Computed values

Compound  Symmetry  System  Functional  Remark  Result
diamond-cubic Ge  -  interstitial Zn diffusion, +2 charge state  RPA+ on r²SCAN's orbitals  -  migration barrier in all three dimensions 0.23 eV
β-Ga2O3  -  diffusion of Ga-site Hf via Ga vacancies, -2 charge state  r2SCAN  r2SCAN's barrier changed by -0.35 eV from the smaller supercell to the larger, so it may not be converged in the cell's size  migration barrier Em in the [0 1 0] direction 2.43 eV; highest TS energy among impurity hops 2.43 eV; activation barrier for migration along the (0 0 1) plane (upper bound) 3.25 eV; 3D migration energy Em (upper bound) 3.85 eV
rutile TiO2  -  diffusion of Ti-site La via Ti vacancies, -5 charge state  HSE06  The guest and the vacancy have formal charges of one sign, so they may repel, and be kept together only by the definition; this method missed its lab check  migration barrier in all three dimensions 1.98 eV
zinc blende ZnTe  -  interstitial As diffusion, -1 charge state  r2SCAN  -  energy barrier for three-dimensional migration 0.39 eV
NaGaCl4  #19  Va(Cl) migration, ion charge: -1, path: the easiest  HSE06 on a learned potential's paths  -  activation energy for migration 0.53 eV
bixbyite Y2O3  -  diffusion of O-site S via O vacancies, neutral  r2SCAN  At the highest saddle the closed shell isn't the lowest electronic state  energy barrier for three-dimensional migration 2.42 eV; highest TS energy among impurity hops 2.16 eV
zinc blende GaP  -  interstitial Ag diffusion, +1 charge state  r2SCAN  -  migration barrier in all three dimensions 0.33 eV
HfSiO4  -  B migration by the interstitial mechanism, zircon-type, charge +3  HSE06  this method missed its lab check  activation energy for migration along [0 0 1] 0.60 eV
HfO2  -  Fe migration by the interstitial mechanism, monoclinic, charge +3, unpaired electrons: 3  HSE06  If the spin changes on the way, to 5 unpaired electrons, the barrier in r2SCAN could be as low as 3.09 eV; If the spin changes on the way, to 5 unpaired electrons, the barrier in HSE06 could be as low as 2.86 eV; this method missed its lab check  migration barrier in all three dimensions 3.34 eV
zinc blende BAs  -  interstitial Si diffusion, +2 charge state  CCSD(T) embedded in RPA+  In r2SCAN a form with the displaced host atom further from the guest, or the host further rearranged, lies up to 0.8 eV below the lowest compact form; The region's orbitals weren't clearly set apart from the rest in both structures, so the two regions may not be alike; The program warned of embedding_orbital_count_uncertain; this method missed its lab check  migration barrier in all three dimensions 1.55 eV
InAlN2  #33  Va(Al) migration, ion charge: 3, path: the easiest  HSE06 on a learned potential's paths  -  activation energy for migration 3.24 eV
zinc blende ZnS  -  interstitial Pd diffusion, neutral  HSE06  -  energy barrier for three-dimensional migration 0.43 eV